Calculated properties

Compound  System  Functional  Remark  Stable charge with the Fermi level at the VBM of 4H-SiC [e]  Stable charge with the Fermi level at the CBM of 4H-SiC [e]
C on Si's site near the interface of nitrided SiO2 on the polar faces of 4H-SiC  3.9 Å into the 4H-SiC from interface 2, the C face, (000-1), of 4H-SiC against nitrided SiO2, at a site bonded to 4 C  TASK  one site in one model; shallow levels aren't counted  0.00  -2